Relaxed structures from a DFT study of Ni on In's site in InP (F-43m)

They can include metastable forms and reference structures, such as a clean host or a free molecule. Learned potentials proposed many of the starting structures, and made any amorphous part.

A periodic cell (In107NiP108, charge -1, net moment 2 μB), relaxed in HSE06:
216
Lattice="0 0 17.7201 0 17.7203 0 -17.7203 0 0" pbc="T T T"
In -5.891 0.002 -0.002
In -14.834 2.88 0.029
In -8.86 2.949 0
In -11.833 5.887 0.003
In -0.002 5.891 -0.002
In -14.771 8.859 0.001
In -8.863 8.863 0.001
In -2.949 8.86 0
In -17.717 11.826 0.003
In -11.826 11.826 0
In -5.887 11.833 0.003
In -8.859 14.771 0.001
In -2.88 14.834 0.029
In -11.826 17.717 0.003
P -16.351 1.321 1.37
P -1.321 16.352 1.369
P -10.339 1.475 1.476
P -4.411 1.474 1.471
P -13.32 4.399 1.464
P -7.379 4.426 1.476
P -1.473 4.411 1.471
P -16.246 7.378 1.475
P -10.343 7.375 1.472
P -4.426 7.379 1.476
P -13.291 10.336 1.477
P -7.374 10.343 1.472
P -1.475 10.339 1.476
P -16.239 13.293 1.481
P -10.335 13.29 1.477
P -4.399 13.32 1.464
P -13.293 16.239 1.481
P -7.378 16.246 1.475
In -14.81 0.013 2.911
In -8.859 -0.001 2.95
In -17.691 2.88 2.886
In -11.827 2.948 2.949
In -5.892 2.942 2.943
In -14.772 5.891 2.949
In -8.86 5.902 2.95
In -2.942 5.891 2.943
In -5.902 8.86 2.95
In 0.001 8.859 2.95
In -2.948 11.827 2.949
In -5.891 14.772 2.949
In -0.013 14.81 2.91
In -2.88 17.691 2.886
In -11.815 8.856 2.951
In -14.77 11.817 2.95
In -8.856 11.815 2.951
In -11.817 14.77 2.95
P -13.308 1.465 4.413
P -7.379 1.476 4.426
P -1.471 1.471 4.417
P -16.256 4.4 4.4
P -10.341 4.425 4.425
P -4.427 4.427 4.427
P -13.294 7.377 4.426
P -7.383 7.383 4.426
P -1.476 7.378 4.426
P -16.243 10.336 4.43
P -10.336 10.336 4.428
P -4.425 10.341 4.425
P -13.288 13.288 4.432
P -7.377 13.294 4.426
P -1.465 13.308 4.412
P -16.239 16.239 4.427
P -10.335 16.243 4.43
P -4.399 16.256 4.4
In -11.826 0 5.895
In -14.771 2.948 5.893
In -8.861 2.949 5.901
In -2.943 2.943 5.893
In -17.717 5.887 5.888
In -11.816 5.903 5.904
In -5.904 5.904 5.901
In -14.769 8.856 5.905
In -8.859 8.859 5.905
In -2.949 8.861 5.901
In -11.814 11.814 5.907
In -5.903 11.816 5.904
In 0 11.826 5.894
In -14.77 14.77 5.903
In -8.856 14.769 5.905
In -2.948 14.771 5.893
In -17.717 17.717 5.894
In -5.887 17.717 5.888
P -16.244 1.475 7.381
P -10.343 1.474 7.378
P -4.426 1.476 7.379
P -13.295 4.425 7.379
P -7.385 4.429 7.379
P -1.476 4.426 7.379
P -16.248 7.374 7.377
P -10.339 7.382 7.382
P -4.429 7.385 7.379
P -13.292 10.336 7.385
P -7.382 10.339 7.382
P -1.474 10.343 7.377
P -16.243 13.29 7.385
P -10.336 13.292 7.385
P -4.425 13.295 7.379
P -13.29 16.243 7.385
P -7.374 16.248 7.377
P -1.475 16.244 7.381
In -14.771 -0.001 8.862
In -8.863 -0.001 8.857
In -2.949 0 8.86
In -11.819 2.949 8.859
In 0 2.949 8.86
In -5.906 2.95 8.855
In -14.771 5.902 8.86
In -8.861 5.905 8.859
In -2.95 5.906 8.855
In -11.816 8.859 8.861
In -5.905 8.861 8.859
In 0.001 8.863 8.857
In -14.769 11.815 8.864
In -8.859 11.816 8.861
In -2.949 11.819 8.859
In -11.815 14.769 8.864
In -5.902 14.771 8.86
In 0.001 14.771 8.862
P -13.295 1.476 10.342
P -7.385 1.476 10.335
P -1.476 1.476 10.34
P -16.244 4.426 10.341
P -10.341 4.429 10.335
P -4.431 4.431 10.332
P -13.294 7.383 10.337
P -7.385 7.385 10.335
P -1.476 7.385 10.335
P -16.248 10.343 10.346
P -10.339 10.339 10.338
P -4.429 10.341 10.335
P -13.294 13.294 10.343
P -7.383 13.294 10.337
P -1.476 13.295 10.342
P -16.246 16.246 10.342
P -10.343 16.248 10.346
P -4.426 16.244 10.341
In -5.904 0.003 11.816
In -0.002 0.001 11.829
In -14.777 2.942 11.829
In -8.865 2.951 11.814
In -2.955 2.955 11.816
In -11.819 5.904 11.817
In -5.907 5.907 11.813
In -0.003 5.904 11.817
In -14.771 8.86 11.819
In -8.861 8.861 11.815
In -2.95 8.865 11.814
In -17.717 11.833 11.833
In -11.816 11.816 11.818
In -5.904 11.819 11.817
In -14.772 14.772 11.829
In -8.86 14.771 11.819
In -2.942 14.777 11.829
In -11.833 17.717 11.833
P -16.249 1.473 13.309
P -10.341 1.476 13.294
P -4.429 1.477 13.291
P -13.293 4.427 13.294
P -7.388 4.431 13.289
P -1.477 4.429 13.291
P -16.244 7.379 13.294
P -10.341 7.385 13.291
P -4.431 7.388 13.289
P -13.295 10.341 13.295
P -7.385 10.341 13.291
P -1.476 10.341 13.294
P -16.256 13.32 13.321
P -10.341 13.295 13.295
P -4.427 13.293 13.293
P -7.379 16.244 13.294
P -1.474 16.249 13.309
P -13.32 16.256 13.321
In -8.86 0 14.771
In -2.927 0.035 14.793
In -11.827 2.943 14.777
In -0.035 2.926 14.794
In -5.904 2.955 14.765
In -14.777 5.891 14.778
In -8.865 5.906 14.77
In -2.955 5.904 14.765
In -11.819 8.861 14.771
In -5.906 8.865 14.77
In 0 8.86 14.771
In -14.771 11.827 14.772
In -8.861 11.819 14.771
In -2.943 11.827 14.777
In -17.691 14.834 14.84
In -11.827 14.771 14.772
In -5.892 14.777 14.778
In -14.834 17.691 14.84
P -13.303 1.471 16.249
P -7.38 1.476 16.244
P -16.249 4.411 16.247
P -10.341 4.426 16.244
P -4.429 4.429 16.243
P -13.295 7.378 16.244
P -7.385 7.385 16.244
P -1.476 7.38 16.244
P -16.244 10.339 16.245
P -10.343 10.343 16.247
P -4.426 10.341 16.244
P -7.379 13.294 16.244
P -1.471 13.303 16.249
P -10.339 16.244 16.245
P -4.411 16.249 16.246
P -1.424 1.423 16.296
P -13.308 13.308 16.255
P -16.351 16.351 16.399
Ni -0.046 0.047 17.673
In -2.927 2.926 17.685
In -5.904 5.904 17.717
In -14.81 14.81 17.707

A periodic cell (In107NiP108, net moment 3 μB), relaxed in HSE06:
216
Lattice="0 0 17.7201 0 17.7203 0 -17.7203 0 0" pbc="T T T"
In -11.816 -0.001 0.001
In -5.904 0 0
In -8.86 2.951 0
In -11.831 5.889 0
In -5.888 5.888 -0.002
In 0 5.904 0
In -14.769 8.86 0
In -8.86 8.86 -0.001
In -2.951 8.86 0
In -11.831 11.831 -0.001
In -5.89 11.831 0
In 0.001 11.817 0.001
In -8.86 14.769 0
Ni -17.711 17.71 0.011
P -16.373 1.347 1.347
P -1.349 16.372 1.349
P -10.338 1.476 1.476
P -4.423 1.475 1.471
P -13.321 4.399 1.468
P -7.381 4.427 1.475
P -1.475 4.423 1.471
P -16.244 7.383 1.476
P -10.345 7.375 1.472
P -4.427 7.381 1.475
P -13.294 10.34 1.476
P -7.375 10.345 1.472
P -1.476 10.338 1.476
P -16.246 13.297 1.474
P -10.34 13.294 1.476
P -4.4 13.321 1.468
P -13.297 16.246 1.474
P -7.382 16.244 1.476
In -14.816 0.004 2.904
In -2.907 0.002 2.904
In -11.824 2.948 2.949
In -0.001 2.906 2.903
In -5.901 2.951 2.949
In -14.772 5.897 2.948
In -8.861 5.904 2.95
In -2.951 5.901 2.949
In -5.904 8.861 2.95
In -8.859 11.816 2.95
In -2.948 11.823 2.949
In -5.897 14.772 2.948
In -0.003 14.816 2.905
In -8.86 0 2.951
In -11.816 8.859 2.95
In 0 8.86 2.951
In -14.77 11.82 2.95
In -11.82 14.77 2.95
P -13.32 1.467 4.4
P -7.38 1.476 4.426
P -1.473 1.473 4.424
P -16.253 4.399 4.399
P -10.342 4.425 4.425
P -4.429 4.429 4.428
P -13.295 7.379 4.425
P -7.383 7.383 4.427
P -1.476 7.38 4.426
P -16.245 10.34 4.427
P -10.337 10.337 4.427
P -4.425 10.342 4.425
P -13.291 13.291 4.429
P -7.379 13.295 4.425
P -1.467 13.32 4.4
P -16.246 16.246 4.423
P -10.34 16.245 4.427
P -4.4 16.253 4.399
In -11.831 0.001 5.889
In -5.89 0 5.889
In 0.001 -0.001 5.904
In -14.772 2.948 5.896
In -8.861 2.95 5.904
In -2.951 2.951 5.901
In -11.816 5.904 5.904
In -5.906 5.906 5.906
In 0 5.889 5.889
In -14.77 8.859 5.904
In -8.86 8.86 5.905
In -2.95 8.861 5.904
In -11.814 11.814 5.906
In -5.904 11.816 5.904
In 0 11.831 5.89
In -14.77 14.77 5.901
In -8.859 14.77 5.904
In -2.948 14.772 5.897
P -16.244 1.476 7.382
P -10.345 1.472 7.375
P -4.427 1.475 7.38
P -13.295 4.425 7.378
P -7.383 4.427 7.383
P -1.475 4.427 7.38
P -16.248 7.375 7.375
P -10.338 7.382 7.382
P -4.427 7.383 7.383
P -13.293 10.337 7.383
P -7.382 10.338 7.382
P -1.472 10.345 7.376
P -16.245 13.294 7.38
P -10.337 13.293 7.383
P -4.425 13.295 7.379
P -13.294 16.245 7.38
P -7.375 16.248 7.375
P -1.476 16.244 7.382
In -14.769 0 8.86
In -8.86 0.001 8.86
In -2.951 0 8.86
In -11.816 2.95 8.859
In -5.905 2.95 8.861
In 0 2.951 8.86
In -14.77 5.904 8.859
In -8.86 5.905 8.86
In -2.95 5.904 8.861
In -11.815 8.86 8.86
In -5.905 8.86 8.86
In -0.001 8.86 8.86
In -14.77 11.816 8.861
In -8.86 11.815 8.86
In -2.95 11.816 8.859
In -11.816 14.77 8.861
In -5.904 14.771 8.859
In 0 14.769 8.86
P -13.294 1.476 10.34
P -7.375 1.471 10.345
P -1.476 1.476 10.338
P -16.245 4.427 10.34
P -10.337 4.427 10.337
P -4.425 4.425 10.341
P -13.293 7.383 10.337
P -7.382 7.382 10.338
P -1.471 7.375 10.345
P -16.248 10.345 10.345
P -10.338 10.338 10.338
P -4.427 10.337 10.337
P -13.295 13.295 10.341
P -7.383 13.293 10.337
P -1.476 13.294 10.34
P -16.244 16.244 10.338
P -10.345 16.248 10.345
P -4.427 16.245 10.34
In -11.831 0 11.831
In -5.888 0.002 11.832
In 0 0 11.816
In -2.949 2.949 11.825
In -14.771 2.951 11.819
In -8.859 2.95 11.816
In -11.814 5.906 11.814
In -5.904 5.905 11.816
In -0.002 5.888 11.832
In -14.77 8.861 11.816
In -8.86 8.86 11.815
In -2.95 8.859 11.816
In -11.816 11.816 11.816
In -5.906 11.814 11.814
In 0 11.831 11.831
In -14.772 14.772 11.823
In -8.861 14.771 11.816
In -2.951 14.771 11.819
P -16.249 1.475 13.297
P -10.34 1.475 13.294
P -4.398 1.467 13.322
P -13.292 4.429 13.291
P -7.379 4.425 13.295
P -1.467 4.398 13.322
P -16.245 7.381 13.293
P -10.337 7.383 13.293
P -4.425 7.379 13.295
P -13.295 10.342 13.295
P -7.383 10.337 13.293
P -1.475 10.34 13.293
P -16.253 13.321 13.321
P -10.342 13.295 13.295
P -4.429 13.292 13.291
P -7.381 16.245 13.293
P -1.475 16.249 13.297
P -13.321 16.253 13.321
In -14.817 0.001 14.814
In -8.86 0 14.77
In -2.898 0.01 14.822
In -5.895 2.949 14.771
In -0.009 2.899 14.821
In -11.819 2.951 14.769
In -14.771 5.901 14.769
In -8.859 5.905 14.77
In -2.949 5.895 14.771
In -11.816 8.861 14.77
In -5.904 8.859 14.77
In 0 8.86 14.77
In -14.772 11.824 14.772
In -8.861 11.816 14.77
In -2.951 11.819 14.769
In -11.824 14.772 14.772
In -5.901 14.771 14.769
In -0.001 14.817 14.814
P -13.296 1.473 16.247
P -7.382 1.476 16.244
P -16.249 4.423 16.245
P -10.34 4.427 16.245
P -13.294 7.38 16.244
P -7.375 7.375 16.249
P -1.476 7.382 16.244
P -16.244 10.338 16.244
P -10.345 10.345 16.248
P -4.426 10.34 16.245
P -7.38 13.294 16.244
P -1.472 13.297 16.247
P -10.338 16.244 16.244
P -4.423 16.25 16.245
P -4.398 4.398 16.253
P -13.32 13.32 16.253
P -1.333 1.333 16.387
P -16.373 16.374 16.373
In -14.816 2.906 17.718
In -2.898 2.899 17.71
In -14.816 14.817 17.716
In -2.907 14.816 17.718

A periodic cell (In107NiP108, charge -1, net moment 2 μB), relaxed in HSE06:
216
Lattice="0 0 17.7201 0 17.7203 0 -17.7203 0 0" pbc="T T T"
In -5.891 0.001 -0.001
In -14.833 2.88 0.03
In -8.86 2.949 0.001
In -11.832 5.887 0.004
In -0.001 5.891 -0.001
In -14.77 8.858 0.001
In -8.863 8.863 0.002
In -2.949 8.86 0.001
In -17.717 11.826 0.003
In -11.825 11.825 0
In -5.887 11.832 0.004
In -8.858 14.77 0.001
In -2.88 14.834 0.029
In -11.825 17.717 0.003
P -16.35 1.321 1.37
P -1.321 16.353 1.368
P -10.339 1.475 1.477
P -4.412 1.473 1.471
P -13.319 4.399 1.465
P -7.379 4.426 1.477
P -1.473 4.411 1.471
P -16.245 7.378 1.475
P -10.343 7.374 1.473
P -4.425 7.379 1.477
P -13.29 10.335 1.478
P -7.374 10.343 1.473
P -1.474 10.339 1.477
P -16.239 13.293 1.482
P -10.335 13.29 1.478
P -4.399 13.32 1.464
P -13.292 16.239 1.482
P -7.378 16.245 1.475
In -14.809 0.012 2.911
In -17.691 2.88 2.886
In -11.826 2.948 2.949
In -5.892 2.942 2.944
In -14.771 5.891 2.949
In -2.942 5.891 2.944
In -5.901 8.86 2.95
In 0.001 8.858 2.95
In -2.948 11.827 2.949
In -5.891 14.771 2.949
In -0.013 14.811 2.909
In -2.88 17.691 2.886
In -8.858 -0.001 2.95
In -8.86 5.902 2.95
In -11.815 8.856 2.951
In -14.77 11.817 2.951
In -8.855 11.815 2.951
In -11.817 14.77 2.951
P -13.307 1.465 4.413
P -7.378 1.475 4.426
P -1.471 1.471 4.417
P -16.256 4.399 4.401
P -10.341 4.425 4.426
P -4.426 4.426 4.428
P -13.294 7.377 4.426
P -7.382 7.383 4.427
P -1.475 7.378 4.426
P -16.243 10.335 4.43
P -10.335 10.335 4.428
P -4.425 10.341 4.425
P -13.288 13.288 4.432
P -7.376 13.294 4.426
P -1.464 13.308 4.412
P -16.239 16.239 4.428
P -10.335 16.243 4.43
P -4.399 16.256 4.4
In -11.825 0 5.895
In -14.771 2.948 5.894
In -8.861 2.949 5.902
In -2.942 2.943 5.893
In -17.717 5.887 5.888
In -11.816 5.902 5.905
In -5.903 5.903 5.902
In -14.769 8.856 5.906
In -8.859 8.859 5.905
In -2.949 8.861 5.902
In -11.813 11.813 5.907
In -5.902 11.816 5.904
In 0 11.826 5.895
In -14.77 14.77 5.903
In -8.855 14.769 5.906
In -2.948 14.771 5.893
In -17.717 17.717 5.895
In -5.887 17.717 5.888
P -16.244 1.475 7.382
P -10.342 1.473 7.378
P -4.425 1.475 7.38
P -13.295 4.425 7.38
P -7.384 4.429 7.38
P -1.475 4.425 7.38
P -16.248 7.374 7.378
P -10.338 7.382 7.382
P -4.429 7.385 7.38
P -13.292 10.335 7.385
P -7.382 10.338 7.382
P -1.473 10.343 7.378
P -16.243 13.29 7.385
P -10.335 13.292 7.385
P -4.425 13.295 7.379
P -13.29 16.243 7.385
P -7.374 16.248 7.377
P -1.474 16.244 7.382
In -14.77 -0.001 8.862
In -8.863 -0.002 8.857
In -2.949 -0.001 8.861
In -11.819 2.949 8.86
In 0.001 2.949 8.861
In -5.906 2.95 8.856
In -14.77 5.901 8.86
In -8.861 5.905 8.859
In -2.95 5.906 8.856
In -11.815 8.859 8.862
In -5.904 8.861 8.859
In 0.002 8.863 8.857
In -14.769 11.815 8.865
In -8.859 11.815 8.861
In -2.948 11.819 8.86
In -11.815 14.769 8.865
In -5.901 14.77 8.86
In 0.001 14.77 8.862
P -13.294 1.475 10.342
P -7.385 1.475 10.335
P -1.476 1.476 10.34
P -16.244 4.425 10.342
P -10.34 4.429 10.336
P -4.431 4.431 10.333
P -13.294 7.382 10.338
P -7.385 7.385 10.336
P -1.475 7.385 10.335
P -16.248 10.343 10.346
P -10.338 10.338 10.338
P -4.429 10.341 10.336
P -13.294 13.294 10.344
P -7.382 13.294 10.338
P -1.475 13.294 10.342
P -16.245 16.245 10.343
P -10.343 16.248 10.346
P -4.425 16.244 10.341
In -5.903 0.002 11.817
In -0.001 0.001 11.83
In -14.777 2.942 11.829
In -8.864 2.95 11.815
In -2.955 2.955 11.817
In -11.819 5.903 11.817
In -5.907 5.907 11.813
In -0.002 5.903 11.817
In -14.77 8.86 11.819
In -8.861 8.861 11.816
In -2.95 8.864 11.815
In -17.717 11.832 11.833
In -11.816 11.816 11.818
In -5.903 11.819 11.817
In -14.771 14.771 11.829
In -8.86 14.77 11.819
In -2.942 14.777 11.829
In -11.832 17.717 11.833
P -16.249 1.473 13.31
P -10.341 1.475 13.295
P -4.429 1.477 13.291
P -13.293 4.426 13.294
P -7.387 4.431 13.289
P -1.477 4.428 13.292
P -16.244 7.379 13.295
P -10.34 7.384 13.291
P -4.431 7.387 13.289
P -13.295 10.341 13.295
P -7.384 10.34 13.291
P -1.475 10.341 13.295
P -16.256 13.32 13.321
P -10.341 13.295 13.295
P -4.426 13.293 13.294
P -7.379 16.243 13.295
P -1.473 16.249 13.31
P -13.319 16.256 13.321
In -8.86 -0.001 14.771
In -2.927 0.034 14.794
In -11.827 2.943 14.778
In -0.035 2.925 14.795
In -5.904 2.955 14.765
In -14.777 5.891 14.779
In -8.864 5.906 14.77
In -2.955 5.904 14.765
In -11.819 8.86 14.772
In -5.906 8.864 14.77
In 0.001 8.86 14.771
In -14.771 11.827 14.772
In -8.861 11.818 14.772
In -2.942 11.827 14.778
In -17.691 14.834 14.84
In -11.826 14.771 14.772
In -5.891 14.777 14.778
In -14.833 17.691 14.84
P -13.303 1.471 16.25
P -7.38 1.476 16.244
P -16.249 4.41 16.247
P -10.341 4.425 16.245
P -4.429 4.429 16.243
P -13.294 7.378 16.245
P -7.385 7.385 16.245
P -1.476 7.38 16.244
P -16.244 10.339 16.246
P -10.342 10.342 16.247
P -4.425 10.341 16.245
P -7.378 13.294 16.245
P -1.471 13.303 16.25
P -10.339 16.244 16.246
P -4.412 16.249 16.247
P -1.425 1.423 16.298
P -13.307 13.307 16.255
P -16.35 16.35 16.399
Ni -0.044 0.048 17.672
In -2.927 2.927 17.686
In -5.903 5.904 17.718
In -14.809 14.809 17.708
